Simulation summary

With r²SCAN, we obtain for an O atom (bonded to 3 Ga; 3.09 Å from the defect) (the lower in coupling of 2 such) at interstitial H (charge -1; as a hydroxyl; nearest metals Ga at 2.4 Å, Ga at 2.5 Å, Ga at 2.7 Å, Ga at 2.9 Å and Ga at 3.2 Å) in amorphous Ga2O3 (remark: such values missed their lab check; a learned potential made the glass; metals trap two of the electrons; includes a lasting rearrangement of the glass) a quadrupole coupling C_Q of ¹⁷O of 5.47 MHz and a field-gradient asymmetry η of 0.49. With HSE06 on r2SCAN geometries, we obtain for an O atom (bonded to 1 In and 2 Ga; 3.42 Å from the defect) at an O vacancy holding one H (charge +1; as H on metal; the missing O was bonded to 1 In, 2 Ga and 1 Zn; nearest metals Ga at 1.8 Å, Zn at 2.2 Å, In at 2.4 Å, Ga at 3.1 Å and Zn at 3.5 Å) in a-In–Ga–Zn–O with cation ratio In:Ga:Zn = 2:3:1 (remark: such values missed their lab check; a learned potential made the glass; includes a lasting rearrangement of the glass) a quadrupole coupling C_Q of ¹⁷O of 5.54 MHz. Calculations on an O atom (bonded to 1 In, 1 Ga and 2 Zn; 2.50 Å from the defect) at an O vacancy with one H 2.4 Å away (charge -1; as H on metal; the missing O was bonded to 2 Ga and 1 Zn; the metals nearest to the vacant site are Zn at 1.4 Å, Ga at 1.4 Å, Ga at 2.0 Å, Zn at 3.4 Å and Zn at 3.7 Å) in a-InGaZnO4 model prepared by cooling at 3 K/ps with HSE06 on r2SCAN geometries (remark: such values missed their lab check; a learned potential made the glass; it may ionize in a larger cell; metals trap two of the electrons, and in HSE06 such forms are almost never as stable as charge +1) yield a quadrupole coupling C_Q of ¹⁷O of 2.07 MHz. Calculations on an O atom (bonded to 1 In and 3 Zn; 2.62 Å from the defect) at an O vacancy holding one H (charge +1; as H on metal; the missing O was bonded to 4 Zn; nearest metals Zn at 1.8 Å, Zn at 1.8 Å, Zn at 2.0 Å, Zn at 2.4 Å and Zn at 3.1 Å) in amorphous indium zinc oxide with an atomic In:Zn ratio of 1:2 with HSE06 on r2SCAN geometries (remark: such values missed their lab check; a learned potential made the glass) yield a quadrupole coupling C_Q of ¹⁷O of -3.43 MHz. Calculations on an O atom (bonded to 3 Ga and 1 Zn; 3.83 Å from the defect) at interstitial H (charge +1; as a hydroxyl; nearest metals Ga at 2.5 Å, Ga at 2.6 Å, Ga at 3.1 Å, Ga at 3.4 Å and Ga at 3.5 Å) in amorphous Ga-Zn oxide (Ga:Zn = 5:1) with LAK on r2SCAN geometries (remark: such values missed their lab check; a learned potential made the glass) yield a quadrupole coupling C_Q of ¹⁷O of 3.57 MHz. With LAK on r2SCAN geometries, we obtain for an O atom (bonded to 1 In, 1 Ga and 1 Zn; to 1 In, 1 Ga and 2 Zn without the defect; 2.48 Å from the defect) at an O vacancy holding one H (charge -1; as H on metal; the missing O was bonded to 1 In, 1 Ga and 1 Zn; nearest metals Ga at 1.5 Å, Zn at 1.9 Å, In at 2.0 Å, Zn at 3.4 Å and Zn at 3.7 Å) in a-In–Ga–Zn–O with cation ratio In:Ga:Zn = 2:1:2 (remark: such values missed their lab check; a learned potential made the glass; it may ionize in a larger cell; metals trap two of the electrons, and in HSE06 such forms are almost never as stable as charge +1) a quadrupole coupling C_Q of ¹⁷O of 3.91 MHz. With LAK on r2SCAN geometries, we obtain for an O atom (bonded to 2 Ga and 1 Zn; 3.48 Å from the defect) at an O vacancy holding one H (charge +1; as H on metal; the missing O was bonded to 2 Ga and 2 Zn; nearest metals Zn at 1.7 Å, Ga at 1.9 Å, Ga at 2.3 Å, Zn at 2.4 Å and Ga at 3.4 Å) in amorphous In-Ga-Zn oxide (In:Ga:Zn = 1:3:2) (remark: such values missed their lab check; a learned potential made the glass) a quadrupole coupling C_Q of ¹⁷O of 3.00 MHz. With LAK on r2SCAN geometries, we obtain for an O atom (bonded to 1 In, 2 Ga and 1 Zn; to 1 In and 2 Ga without the defect; 3.71 Å from the defect) at interstitial H (charge +1; as a hydroxyl; nearest metals Zn at 2.4 Å, Ga at 2.5 Å, In at 2.7 Å, Zn at 2.8 Å and Zn at 2.9 Å) in a-In–Ga–Zn–O with cation ratio In:Ga:Zn = 1:2:1 (remark: such values missed their lab check; a learned potential made the glass; the sign means little, as η is near 1) a quadrupole coupling C_Q of ¹⁷O of 2.52 MHz. Calculations on an O atom (bonded to 1 In and 2 Ga at 1.89 to 2.13 Å) in amorphous indium gallium oxide with an atomic In:Ga ratio of 2:1 (undefected host, quenched structure no. 6) with r²SCAN (remark: such values missed their lab check; a learned potential made the glass) yield a quadrupole coupling C_Q of ¹⁷O of 4.70 MHz and a field-gradient asymmetry η of 0.34. With r²SCAN, we obtain for an O atom (bonded to 2 Ga and 1 Zn; 2.47 Å from the defect) at interstitial H (charge -1; as a hydroxyl; nearest metals Zn at 2.2 Å, Ga at 2.5 Å, Zn at 2.5 Å, Zn at 2.7 Å and Ga at 3.0 Å) in amorphous gallium zinc oxide with an atomic Ga:Zn ratio of 1:1 (remark: such values missed their lab check; a learned potential made the glass; metals trap two of the electrons; the sign means little, as η is near 1) a quadrupole coupling C_Q of ¹⁷O of 4.51 MHz and a field-gradient asymmetry η of 0.93. With HSE06 on r2SCAN geometries, we obtain for an O atom (bonded to 3 In at 2.03 to 2.10 Å) in a-In–Ga–Zn–O with cation ratio In:Ga:Zn = 3:1:1 (undefected host, quenched structure no. 8) (remark: such values missed their lab check; a learned potential made the glass) a quadrupole coupling C_Q of ¹⁷O of 4.54 MHz. Calculations on an O atom (bonded to 3 In; 3.09 Å from the defect) at an O vacancy (charge 0; the missing O was bonded to 4 In; nearest metals In at 2.0 Å, In at 2.2 Å, In at 2.5 Å, In at 2.5 Å and In at 3.4 Å) in In2O3 in the amorphous state with LAK on r2SCAN geometries (remark: such values missed their lab check; a learned potential made the glass; it may ionize in a larger cell) yield a quadrupole coupling C_Q of ¹⁷O of 5.21 MHz. Calculations on an O atom (bonded to 1 Ga and 3 Zn; 2.92 Å from the defect) at an O vacancy holding one H (charge +1; as H on metal; the missing O was bonded to 2 Ga and 1 Zn; nearest metals Ga at 1.8 Å, Zn at 2.2 Å, Ga at 2.9 Å, Zn at 3.1 Å and Zn at 3.2 Å) in a-In–Ga–Zn–O with cation ratio In:Ga:Zn = 1:1:2 with LAK on r2SCAN geometries (remark: such values missed their lab check; a learned potential made the glass; includes a lasting rearrangement of the glass; the sign means little, as η is near 1) yield a quadrupole coupling C_Q of ¹⁷O of 2.36 MHz. With r²SCAN, we obtain for an O atom (bonded to 1 In and 3 Zn; 3.64 Å from the defect) at interstitial H (charge +1; as a hydroxyl; nearest metals Zn at 2.2 Å, Zn at 2.4 Å, Zn at 2.5 Å, Zn at 2.6 Å and Zn at 3.0 Å) in amorphous In-Zn oxide (In:Zn = 1:5) (remark: such values missed their lab check; a learned potential made the glass; includes a lasting rearrangement of the glass) a quadrupole coupling C_Q of ¹⁷O of 2.92 MHz and a field-gradient asymmetry η of 0.60. With r²SCAN, we obtain for an O atom (bonded to 1 Ga and 3 Zn at 1.85 to 2.10 Å) (the highest in coupling of 3 such) in amorphous gallium zinc oxide with an atomic Ga:Zn ratio of 1:2 (undefected host, quenched structure no. 7) (remark: such values missed their lab check; a learned potential made the glass) a quadrupole coupling C_Q of ¹⁷O of 2.86 MHz and a field-gradient asymmetry η of 0.86. Calculations on an O atom (bonded to 3 In and 1 Zn; 2.66 Å from the defect) at interstitial H (charge -1; as a hydroxyl; nearest metals Zn at 2.5 Å, Zn at 2.8 Å, In at 2.8 Å, In at 2.8 Å and Zn at 2.8 Å) in a-In–Ga–Zn–O with cation ratio In:Ga:Zn = 5:1:3 with r²SCAN (remark: such values missed their lab check; a learned potential made the glass; it may ionize in a larger cell; metals trap two of the electrons, and in HSE06 such forms are almost never as stable as charge +1; includes a lasting rearrangement of the glass) yield a quadrupole coupling C_Q of ¹⁷O of 3.19 MHz and a field-gradient asymmetry η of 0.65. With HSE06 on r2SCAN geometries, we obtain for an O atom (bonded to 1 In and 3 Zn; 3.06 Å from the defect) at interstitial H (charge +1; as a hydroxyl; nearest metals Zn at 2.3 Å, Zn at 2.3 Å, Zn at 2.6 Å, In at 2.6 Å and In at 2.8 Å) in amorphous In-Zn oxide (In:Zn = 1:1) (remark: such values missed their lab check; a learned potential made the glass) a quadrupole coupling C_Q of ¹⁷O of 3.72 MHz. With r²SCAN, we obtain for an O atom (bonded to 1 In, 1 Ga and 2 Zn; 3.05 Å from the defect) at an O vacancy holding one H (charge -1; as H on metal; the missing O was bonded to 2 In, 1 Ga and 1 Zn; nearest metals In at 2.0 Å, In at 2.2 Å, Zn at 2.5 Å, Ga at 3.0 Å and Zn at 3.1 Å) in amorphous In-Ga-Zn oxide (In:Ga:Zn = 2:1:3) (remark: such values missed their lab check; a learned potential made the glass; metals trap two of the electrons, and in HSE06 such forms are almost never as stable as charge +1) a quadrupole coupling C_Q of ¹⁷O of 1.68 MHz and a field-gradient asymmetry η of 0.84. Calculations on an O atom (bonded to 2 In and 1 Ga; 3.37 Å from the defect) at an O vacancy holding one H (charge -1; as H on metal; the missing O was bonded to 2 In and 1 Ga; nearest metals Ga at 1.5 Å, In at 1.8 Å, In at 2.3 Å, Ga at 3.0 Å and Ga at 3.3 Å) in amorphous indium gallium oxide with an atomic In:Ga ratio of 1:1 with HSE06 on r2SCAN geometries (remark: such values missed their lab check; a learned potential made the glass; it may ionize in a larger cell; metals trap two of the electrons, and in HSE06 such forms are almost never as stable as charge +1; the sign means little, as η is near 1) yield a quadrupole coupling C_Q of ¹⁷O of -3.21 MHz. With r²SCAN, we obtain for an O atom (neighbours Zn at 1.90 Å (which has 4 O), Zn at 1.97 Å (4 O), Zn at 2.00 Å (4 O), Zn at 2.09 Å (5 O); 3.06 Å from the defect) at an O vacancy with one H 4.0 Å away (charge -1; as H on metal; the missing O was bonded to 2 Ga and 2 Zn; the metals nearest to the vacant site are Ga at 1.3 Å, Zn at 1.8 Å, Zn at 2.0 Å, Zn at 3.1 Å and Ga at 3.6 Å) in amorphous In-Ga-Zn oxide (In:Ga:Zn = 1:3:6) (remark: such values missed their lab check; a learned potential made the glass; metals trap two of the electrons, and in HSE06 such forms are almost never as stable as charge +1; includes a lasting rearrangement of the glass) a quadrupole coupling C_Q of ¹⁷O of 2.07 MHz and a field-gradient asymmetry η of 0.15. Calculations on an O atom (bonded to 3 Ga at 1.82 to 1.92 Å) in amorphous indium gallium oxide with an atomic In:Ga ratio of 1:5 (undefected host, quenched structure no. 7) with HSE06 on r2SCAN geometries (remark: such values missed their lab check; a learned potential made the glass) yield a quadrupole coupling C_Q of ¹⁷O of 4.97 MHz. Calculations on an O atom (bonded to 3 In and 1 Zn; 3.01 Å from the defect) at an O vacancy holding two H (charge 0; as two H on metals; the missing O was bonded to 3 In; nearest metals In at 1.8 Å, In at 2.3 Å, In at 2.4 Å, In at 3.1 Å and In at 3.3 Å) in amorphous In-Zn oxide (In:Zn = 5:1) with r²SCAN (remark: such values missed their lab check; a learned potential made the glass; the sign means little, as η is near 1) yield a quadrupole coupling C_Q of ¹⁷O of -3.27 MHz and a field-gradient asymmetry η of 0.90. Calculations on an O atom (bonded to 2 In and 1 Zn; 3.68 Å from the defect) at an O vacancy holding one H (charge +1; as H on metal; the missing O was bonded to 3 In and 1 Zn; nearest metals Zn at 2.0 Å, In at 2.3 Å, In at 2.4 Å, In at 2.8 Å and In at 2.8 Å) in amorphous In-Ga-Zn oxide (In:Ga:Zn = 5:1:6) with r²SCAN (remark: such values missed their lab check; a learned potential made the glass) yield a quadrupole coupling C_Q of ¹⁷O of 5.49 MHz and a field-gradient asymmetry η of 0.30. Calculations on an O atom (bonded to 3 In; to 4 In without the defect; 2.72 Å from the defect) at interstitial H (charge -1; as a hydroxyl; nearest metals Ga at 2.4 Å, In at 2.4 Å, In at 2.5 Å, In at 2.7 Å and In at 3.5 Å) in amorphous indium gallium oxide with an atomic In:Ga ratio of 3:1 with r²SCAN (remark: such values missed their lab check; a learned potential made the glass; metals trap two of the electrons, and in HSE06 such forms are almost never as stable as charge +1; includes a lasting rearrangement of the glass) yield a quadrupole coupling C_Q of ¹⁷O of 5.74 MHz and a field-gradient asymmetry η of 0.36.